First-principles data

- amorphous Al<sub>2</sub>O<sub>3</sub> surface with F at an areal density of 7.2 atoms/nm², surface Al atom (bonded to 4 O and F, and to F of the adsorbate; 1.8 Å below the adsorbate-free surface's top heavy atom) beside intact adsorbed NF3, surface concentration Γ = 0.90 nm⁻²: r2SCAN+rVV10 (remark: one small patch, and a learned potential made the glass; the surface is metastable, as it has a lower form; partly dissociated, with a bond stretched by over 18%; at best metastable, as a reacted form is lower) minimum Al–O bond length 1.83 Å, maximum Al–O bond length 2.05 Å, aluminum–fluorine bond length 1.83 Å, distance from surface Al to the bonded F atom of the adsorbate 1.93 Å